a-InGaZnO4 at a low density of 4.75 g/cm³, O atom (bonded to 1 In and 2 Ga; 3.03 Å from the defect) at an O vacancy holding one H (charge -1; as H on metal; the missing O was bonded to 1 In and 2 Ga; nearest metals Ga at 1.6 Å, Ga at 1.8 Å, In at 2.3 Å, Zn at 3.2 Å and Zn at 3.2 Å)
functional: DFT (r2SCAN)
remark: not checked against measurements; a learned potential made the glass; metals trap two of the electrons, and in HSE06 such forms are almost never as stable as charge +1; without the cell's charged background, about 0.2 eV higher per unit of positive charge; with the core hole its sign may differ
initial-state O 1s binding-energy shift (relative to its element's mean in the defect-free film): 0.56 eV
initial-state O 1s binding-energy shift (relative to the same atom without the defect): 0.05 eV